{"formula": "hexagonal CaCu₂Al", "sg": "No. 194", "case": "neutral Ca antisite on the Al site, 32-atom cell", "xc": "r2SCAN+D4", "N(E) within ~0.4 eV of E_F [states/eV per atom]": 0.443}
{"formula": "tetragonal Mg₃Y₄Ir", "sg": "No. 123", "case": "Lu on the Y site (14-fold site), 1 in 16", "xc": "PBEsol", "N(E) within ~0.4 eV of E_F [states/eV per atom]": 0.823}
{"formula": "cubic Ta₇Ir", "sg": "No. 200", "case": "neutral Ir antisite on the Ta site (12-fold site), 32-atom cell", "xc": "vdW-DF3-opt1", "N(E) within ~0.4 eV of E_F [states/eV per atom]": 0.783}
{"formula": "monoclinic Cu₈Al₃", "sg": "No. 12", "xc": "r2SCAN+SOC", "N(E) within ~0.4 eV of E_F [states/eV per atom]": 0.264}
{"formula": "monoclinic In₄HgSeTe₂", "sg": "No. 10", "case": "neutral In vacancy (next to 1 Hg, 2 Se and 3 Te), 32-atom cell", "xc": "HSE06", "N(E) within ~0.4 eV of E_F [states/eV per atom]": 0.310}
{"formula": "Sr2ZnGa3Al4", "sg": "P-4m2", "case": "Cd substituting for Ga (4-fold site), 1 in 12", "xc": "TM", "N(E) within ~0.4 eV of E_F [states/eV per atom]": 0.268}
{"formula": "trigonal LiBa₃Nb₂O₉", "sg": "No. 164", "xc": "r2SCAN", "N(E) within ~0.4 eV of E_F [states/eV per atom]": 0.652}
{"formula": "trigonal Ba₃Au₂Zn₂P₄", "sg": "No. 164", "case": "Al on the Zn site, 1 in 8", "xc": "r2SCAN", "N(E) within ~0.4 eV of E_F [states/eV per atom]": 0.217}
{"formula": "tetragonal AgCu₂I₄", "sg": "No. 111", "case": "neutral I self-interstitial, 28-atom cell", "xc": "r2SCAN-L", "N(E) within ~0.4 eV of E_F [states/eV per atom]": 0.781}
{"formula": "orthorhombic Cu₂GeSe₃", "case": "Sn on the Se site (next to 2 Cu and 2 Ge), 1 in 15", "xc": "r2SCAN+rVV10", "N(E) within ~0.4 eV of E_F [states/eV per atom]": 0.214}
{"formula": "rhombohedral BaMoF₆", "sg": "No. 148", "xc": "r2SCAN+rVV10", "N(E) within ~0.4 eV of E_F [states/eV per atom]": 0.463, "spin polarisation near the Fermi level [%]": 100, "largest atomic spin magnetic moment [μB]": 1.291}
{"formula": "Mg8LaZn4", "sg": "I4/mmm", "xc": "OFR2", "remark": "doubtful", "N(E) within ~0.4 eV of E_F [states/eV per atom]": 0.348}
{"formula": "TaNi3", "sg": "Pm-3n", "xc": "LDA", "N(E) within ~0.4 eV of E_F [states/eV per atom]": 0.856}
{"formula": "cubic HfRuRhIn", "sg": "No. 216", "case": "neutral Hf vacancy, 32-atom cell", "xc": "LDA", "N(E) within ~0.4 eV of E_F [states/eV per atom]": 0.449}
{"formula": "Ca2AgGa6Sn", "sg": "P-4m2", "case": "neutral Ca vacancy, 30-atom cell", "xc": "PBEsol", "N(E) within ~0.4 eV of E_F [states/eV per atom]": 0.279}
{"formula": "WP", "sg": "P-6m2", "xc": "r2SCAN", "N(E) within ~0.4 eV of E_F [states/eV per atom]": 0.374}